DFT results

P-62m TaN(10-10) on Fm-3m CaSe(100), fit 2 / r²SCAN+rVV10 with HSE06 band edges (remark: this method failed a lab check: a barrier's change between two metals on one substrate) / electron barrier 0.786 eV / hole barrier 2.06 eV